Computed values

formula & case & method & remark & E_HOMO − E_vac of the slab before the reaction step [eV] & lowest unoccupied orbital energy of the unreacted slab on the vacuum scale [eV] \\
\hline
otherwise Cl-covered Si(001)-2×1 & reaction SiF4(g) → SiF3* + F* (dissociative adsorption) at the two atoms of one dimer (bare Si and bare Si), 2.36 nm² cell & r2SCAN+rVV10 & its k-points omit Γ, so the gap may be too wide & -6.06 & -4.90 \\